Compound & Space group & Case & Theory & Result \\
\hline
CaSrRu2O6 & Fm-3m & - & BLYP & theoretical VBM–CBM gap 0.00 eV \\
orthorhombic intermetallic TiTaW$_6$ & Pmmm, orthorhombic & - & PET-MAD-S 1.6 (machine-learned potential) & bulk modulus B 206 GPa \\
HfWN2 & P-6m2 & - & GGA-PBEsol & atomic volume 10.6 Å³/atom \\
trigonal CrMoCN & P3m1, trigonal & biaxial ε$_∥$ = -1%, (0001) plane & HSE & theoretical VBM–CBM gap 0.00 eV \\